We ran optB88-vdW//rev-vdW-DF2 on the reaction TiCpCl3* → Ti(cyclo[CCHCHCHCH])Cl3* + H* on Al-terminated γ-TiAl(110) precovered with 7.3 Cl per nm² (1.37 nm² cell) (remark: the same calculation in rev-vdW-DF2 missed its lab check on clean surfaces' barriers; the surface itself rearranges; counts from the reactant's rearranged layer; the top may be too high, as its layer is in a higher form than the reactant's; the search may have missed a lower arrangement of the layer; may include a further rebuilding of the surface; the layer is metastable; any barrier to entering the layer is left out) and found that its E$_{TS}$ relative to the gas-phase reactant is 0.13 eV.

We ran harmonic transition-state theory on r²SCAN+rVV10//rev-vdW-DF2 on the reaction Sc(acac)3* + H* → Sc(acac)2* + Hacac* on Sc/Si-terminated ScSi(010) (axes c < a < b) (Hacac: acetylacetone (enol), acac: acetylacetonate) (remark: the same calculation in rev-vdW-DF2 missed its lab check on barriers) and found that its log10 of the forward rate coefficient in s⁻¹ per surface site at 200 °C, for unit coverages of the reactants is -16.6, its log10 of the forward rate coefficient in s⁻¹ per surface site at 300 °C, for unit coverages of the reactants is -11.3, its log10 of the forward rate coefficient in s⁻¹ per surface site at 400 °C, for unit coverages of the reactants is -7.6 and its log₁₀(k_−1/s⁻¹), reverse step, per site with θ = 1 for each reacting adsorbate, T = 300 °C is -10.2.